[RPBE//rev-vdW-DF2] Al(CH3)3 adsorbed on Al/Ir-terminated IrAl(110) precovered with 7.8 CH3 per nm², 1.02 nm² cell (remark: the same calculation in rev-vdW-DF2 missed its lab check on clean surfaces; an adsorbed state may be short-lived): adsorption energy (negative if bound) = 0.19 eV